Simulation summary

DFT-r2SCAN gives NaAgC2 (P4/mmm) a calculated density of 3.47 g/cm³ and an energy above the lowest-energy combination of other phases of 396 meV/atom.